B4 ZnO with 2.08% S occupancy of the anion site, Zn₄₈O₄₇S supercell, cell shape and volume relaxed to zero stress by HSE06 (remark: not checked against measurements) => static dielectric constant perpendicular to c at fixed strain 8.21, static dielectric constant along c at fixed strain 9.15
In₂O₃ with an amorphous structure, In atom (bonded to 6 O; 3.29 Å from the defect) at an O vacancy holding one H (charge +1; as H on metal; the missing O was bonded to 3 In; nearest metals In at 2.3 Å, In at 2.7 Å, In at 2.8 Å, In at 2.8 Å and In at 3.6 Å) by HSE06 on r2SCAN geometries (remark: such values missed their lab check, which had only other elements; a learned potential made the glass; the sign means little, as η is near 1) => ¹¹⁵In quadrupolar coupling constant C_Q 131 MHz
2×1-reconstructed Si(100) with both atoms of each dimer terminated by one H apiece, reaction Si-H* + Ru(EtCp)2 → Si-Ru(EtCp)* + EtCpH (Ru(EtCp)2 = bis(ethylcyclopentadienyl)ruthenium) at a full inhibitor layer of butylphosphonic acid (bound by BuPO3H2 + H* → PC4H10O3* + H2; 5.1 per nm²), in-plane cell area 1.18 nm², pressure of the gas 10 Pa by transition-state theory on optB88-vdW//r2SCAN+rVV10 (remark: not checked against measurements; a surface atom is drawn up, over an unknown barrier; from a constrained structure, not a true saddle; its electronic state is in doubt; other bonds change too; with estimated vibrations) => Arrhenius parameter Ea for the rate constant from the adsorbed state at 250 °C 5.83 eV, log10 k_fwd (k_fwd in s⁻¹, adsorbed reactant) at 250 °C -44.8, log10 of the probability of reaction per gas-surface collision at 250 °C -56.0
loss of H⁻ from gaseous SnHI₂⁻ to give SnI₂ by ωB97M-V//ωB97X-D3(BJ) (remark: not checked against measurements) => dissociation energy D_0 3.84 eV
reaction of SiF₃-OPO(OH)₂ (phosphosilicate glass model cluster) with HF in water to break the Si–O bond, microsolvated by 3 extra waters, 1 mol/L etchant, associative route by ωB97M-V/C-PCM//B3LYP-D4 (remark: this method missed its lab check; the change with temperature is unreliable) => log10 of the pseudo-first-order Eyring rate constant per bond in s⁻¹ at 80 °C and 1 mol/L etchant 5.6
clean RuAl(110), Si atom (in C6H15NSi; bonded to H and N, and to 2 Ru and Al of the surface) of reacted SiH3(NiPr2) (split into C6H15NSi (on Al and Ru) and 2 × H (on Ru)), adsorbed at an areal density of 1.00/nm² by PBEsol ΔSCF on r2SCAN+rVV10 geometries (remark: not checked against measurements; other products may be lower) => shift in Si 2p3/2 binding energy from that of Si bonded to 3 H and N in SiH₃(NiPr₂) vapor, after adding the surface's pre-adsorption work function -1.75 eV
diamond (C), Mgᵢ diffusion, path: the lowest for long-range travel, charge +2 by PBEsol => migration energy barrier 1.95 eV
*CH₃CHCHC → *CH₂CHCHC + *H over W(110) by RPBE//rev-vdW-DF2 => ETS − EIS, with the adsorbed reactant as initial state 0.55 eV